Calculated properties

monoclinic Al₆Pt₃NiRu₂ (Cm)
functional: PET-OMat-S (machine-learned potential)
E_f: -0.86 eV per atom